DFT results

Within HSE06, a (001) slab of triclinic selenium monosulfide (SeS) in P1, no. 1 (a half-occupied layer of Se termination above S, Se and Se, from the bulk band edges) is found to have an IP of 5.6 eV.
The (112) surface of Al2AsP in P-4m2 (ending in Al2AsP over Al2AsP, from the bulk band edges) was studied in r2SCAN, where its IP equals 5.7 eV.
Within HSE06, the (001) surface of HfZrO4 in P-4m2 (ending in O over Hf, from the bulk band edges) is found to have an IP of 9.1 eV.
Within HSE06, orthorhombic HgCd2Te2Se (100) in Cmc2_1, no. 36 (Te termination above Cd, from the bulk band edges) is found to have an IP of 5.6 eV.
The (001) surface of γ-CuMoO4 in P-1 (ending in O over O, Cu, O, O, Mo, Cu, O, O, Mo, 2 O, O and O, from the bulk band edges) was studied in r2SCAN, where its IP equals 6.8 eV.
monoclinic BaAgAsS3 (110) in C2/m, no. 12 (BaAgS termination above S, from the bulk band edges) was studied in HSE06, where its IP equals 5.4 eV.
Within HSE06, rhombohedral Rb4CdBr6 (01-12) in R-3c, no. 167 (a half-occupied layer of Rb termination above Br, from the bulk band edges) is found to have an IP of 5.3 eV.
ferroelectric lithium tantalate (10-10) (O termination above LiTaO, from the bulk band edges) was studied in HSE06, where its IP equals 8.8 eV.
Within HSE06, hexagonal BaZn(CO3)F2 (10-10) in P6_3/m, no. 176 (a half-occupied layer of Ba termination above O, from the bulk band edges) is found to have an IP of 7.2 eV.
Within r2SCAN, cuspidine-type La4Ga2O9 (011) (O termination above O and 2 Ga, from the bulk band edges) is found to have an IP of 5.7 eV.
Within r2SCAN, orthorhombic YAlGeO5 (201) in Pbam, no. 55 (O termination above O, from the bulk band edges) is found to have an IP of 7.0 eV.
monoclinic Ga2Si2O7 (100) in P2_1/c, no. 14 (O termination above Ga, O and Si, from the bulk band edges) was studied in r2SCAN, where its IP equals 9.0 eV.
Within r2SCAN, the (100) surface of δ′-SrSiO3 in P21/c (ending in O over O and Si, from the bulk band edges) is found to have an IP of 7.3 eV.
monoclinic Ba2Cu(PO4)2 (20-1) in C2/m, no. 12 (Ba termination above O, from the bulk band edges) was studied in r2SCAN, where its IP equals 4.6 eV.
monoclinic Ca2CoTeO6 (11-2) in P2_1/c, no. 14 (0.5 O (out of 2 O) termination above a half-occupied layer of CoTe, 1.5 O (out of 2 O) and O, from the bulk band edges) was studied in r2SCAN+U, where its IP equals 5.7 eV.
Within r2SCAN+rVV10, tetragonal Cu2BeSiTe4 (102) in I-42m, no. 121 (Cu2BeSiTe4 termination above Cu2BeSiTe4, from the bulk band edges) is found to have an IP of 4.8 eV.
The (20-1) surface of Cr2VS4 in C2/m (ending in S over Cr, from the bulk band edges) was studied in HSE06, where its IP equals 5.9 eV.
The (101) surface of FeAl3 in P42/mnm (ending in Fe over Al, from the bulk band edges) was studied in r2SCAN, where its IP equals 4.9 eV.
Within HSE06, monoclinic C6H16Ag2Cl4N2 (10-2) in P2_1/c, no. 14 (2 H (out of 3 H) termination above C, H (out of 3 H) and Cl, from the bulk band edges) is found to have an IP of 6.9 eV.
Within r2SCAN+rVV10, rhombohedral RbCeSe2 (10-14) in R-3m, no. 166 (Se termination above RbCe, from the bulk band edges) is found to have an IP of 3.4 eV.
The (010) surface of Li2MgBr4 in Cmmm (ending in Br over 2 Li, from the bulk band edges) was studied in HSE06, where its IP equals 7.7 eV.
Within r2SCAN, triclinic Cu2InAlSe3S (01-1) in P1, no. 1 (Cu termination above S, from the bulk band edges) is found to have an IP of 5.3 eV.
Within HSE06, the (010) surface of Na3GeTe3 in P21/c (ending in Na over Te, from the bulk band edges) is found to have an IP of 4.5 eV.
The (101) surface of LiScF4 in I41/a (ending in F over F, Li and F, from the bulk band edges) was studied in HSE06, where its IP equals 11.0 eV.